Calculated properties

HSE predicts that rhombohedral ordered Mg0.2Zn0.8S0.6Te0.4 (space group R3m, No. 160) has a calculated smallest direct gap of 1.274 eV.